DFT results

Calculations on the transition state for N penetration into the Si-terminated NiSi2(111) surface (θ_N = 2.0 atoms/nm², between the lowest surface minimum and the lowest subsurface minimum at depth ≤ 2.58 Å) with rev-vdW-DF2 yield a height of N relative to the top atomic plane of the clean surface of -1.06 Å, a shortest N–Si distance of 1.72 Å, a shortest N–Ni distance of 1.91 Å and a Bader effective charge of N of -1.92 e.

Calculations on subsurface interstitial N under the Ir(111) surface (the most weakly bound atom of an adsorbed layer of 10.3 N atoms/nm² (6 per cell), with the others left on the surface, most stable site 2.15 to 4.3 Å deep) with rev-vdW-DF2 yield a height of N relative to the top atomic plane of the clean surface of -2.72 Å, a shortest N–Ir distance of 1.91 Å, a shortest distance from this nitrogen atom to another nitrogen atom of the layer of 4.22 Å and a Bader effective charge of N of -0.81 e.

Calculations on the transition state for diffusion of N into the stepped Mo(321) surface (θ_N = 1.8 atoms/nm², between the lowest surface minimum and the lowest subsurface minimum at depth ≤ 2.15 Å) with rev-vdW-DF2 yield a height of N relative to the top atomic plane of the clean surface of -2.28 Å, a shortest N–Mo distance of 1.93 Å and a Bader effective charge of N of -1.32 e.

With rev-vdW-DF2, we obtain for atomic N on the Al-terminated θ-CuAl2(001) surface (N coverage 1.4 atoms/nm², lowest-energy site) a height of N relative to the top atomic plane of the clean surface of 1.06 Å, a shortest N–Al distance of 1.84 Å and a Bader effective charge of N of -2.22 e.

Calculations on N in place of one Si atom in the top plane of the Si-terminated C49-TiSi2(021) surface (axes a < c < b, N relaxes off the site) with rev-vdW-DF2 (remark: the real surface would probably be partly covered by its own adatoms) yield a height of N relative to the top atomic plane of the clean surface of -0.98 Å, a shift of N from its lattice site of 2.04 Å, a shortest N–Si distance of 1.87 Å, a shortest N–Ti distance of 1.95 Å, a Bader effective charge of N of -1.89 e and a maximum host-atom displacement of 0.33 Å.

With rev-vdW-DF2, we obtain for the transition state for diffusion of N into the Rh(110) surface (1.6 N atoms/nm², between its most stable site up to 2.15 Å deep and that 2.15 to 4.3 Å deep) (remark: run without spin, though it may be magnetic) a height of N relative to the top atomic plane of the clean surface of -3.15 Å, a shortest N–Rh distance of 1.83 Å and a Bader effective charge of N of -0.75 e.

With rev-vdW-DF2, we obtain for N in place of one Ti atom 0.2 Å below the TiN(100) surface (N relaxes off the site) (remark: metastable, as the impurity lies over 1 eV lower away from the site) a height of N relative to the top atomic plane of the clean surface of 0.04 Å, a shift of N from its lattice site of 1.24 Å, a nearest N–N distance for the N atom of 1.31 Å, a Bader effective charge of N of -0.58 e and a maximum host-atom displacement of 0.50 Å.

Calculations on N in place of one Ru atom 3.0 Å below the Ru(10-10) surface (N relaxes off the site) with rev-vdW-DF2 yield a height of N relative to the top atomic plane of the clean surface of -3.73 Å, a shift of N from its lattice site of 1.77 Å, a shortest N–Ru distance of 1.97 Å, a Bader effective charge of N of -0.95 e and a maximum host-atom displacement of 0.13 Å.